* Pd3 Te4 in C2/m: r2SCAN meta-GGA N(EF) 0.44 per eV per atom
* Cu2 F8 K1 in I422: r2SCAN meta-GGA potassium electric field gradient (Vzz) -1.57 ×10²¹ V/m², EFG asymmetry (K) 0.00, K quadrupolar coupling magnitude 2.29 MHz, frequency of the uppermost K NQR line 1.14 MHz, copper electric field gradient (Vzz) -16.1 ×10²¹ V/m², EFG asymmetry (Cu) 0.36
* Bi1 Ca2 Cd1 Sb1 in Cmc21: r2SCAN+rVV10 NN Cd–Bi separation 2.89 Å, NN Cd–Sb separation 2.90 Å, NN Ca–Bi separation 3.19 Å
* B6 Mo1 Ta2 in P6/mmm: r2SCAN meta-GGA average interband contribution to Im(ε) in the 800–2500 nm range 74
* Al2 Ba1 Pd2 in I4/mmm: r2SCAN meta-GGA ρλ product along the least favorable axis 27.1 ×10⁻¹⁶ Ω m²
* Se2 Ta2 Te4 W1 in P3m1: r2SCAN+rVV10 mean Bader charge on tantalum atoms 1.23 e, mean Bader charge on tungsten atoms 1.23 e, mean Bader charge on tellurium atoms -0.61 e, mean Bader charge on selenium atoms -0.62 e
* C12 Co8 La21 Sn7 in Fm-3m: r2SCAN meta-GGA 5d orbital population per La atom (occupied states) 2.0, occupied La 5d band center relative to the Fermi level -2.07 eV, 4f orbital population per La atom (occupied states) 0.2, occupied La 4f band center relative to the Fermi level -1.62 eV, 3d orbital population per Co atom (occupied states) 7.7, occupied Co 3d band center relative to the Fermi level -2.39 eV
* Mo4 O12 Pa1 in I4/mmm: r2SCAN+U local magnetic moment on Pa 0.16 μB, local magnetic moment on Mo 0.75 μB
* perovskite-type EuRh3B: r2SCAN meta-GGA slope of ln(magnetic moment) vs. ln(volume) 0.57, hydrostatic bulk modulus 171 GPa
* Cs4KBr5 in I4/mmm: r2SCAN+SOC valence-band spin-splitting energy 0.00 meV, VB spin-splitting coefficient α 0.00 eV Å, energy separation of the spin-split conduction bands 0.00 meV, conduction band spin splitting parameter αc 0.00 eV Å
* Y2Fe14B in P42/mnm: r2SCAN meta-GGA magnetic polarization J 1.69 T, spin polarization P at the Fermi energy -6 % [experiment: saturation magnetisation = 1.41 T (300 K)]
* ordered Mg0.25Zn0.75F2 in Cm: r2SCAN meta-GGA mean Bader charge on magnesium atoms 1.80 e, mean Bader charge on zinc atoms 1.53 e, mean Bader charge on fluorine atoms -0.80 e